PET-OMat-S (machine-learned potential) gives the (10-10) surface of Y3Ag2Al [P-3m1] (17.5 Å film) an E_surf of 0.98 J/m^2.